[r²SCAN] hexagonal ZrN (P6_3/mmc), neutral missing nitrogen atom: total magnetic moment difference (cell with one vacancy minus perfect cell) = 0.00 μ_B